Simulation summary

Within r²SCAN, monoclinic NaC2N3 in C2 is found to have a modulus of rigidity (G) of 20 GPa and an elastic modulus (E) of 51 GPa. Within r²SCAN, Lu3InC in Pm-3m is found to have a modulus of rigidity (G) of 81.5 GPa and an elastic modulus (E) of 190 GPa.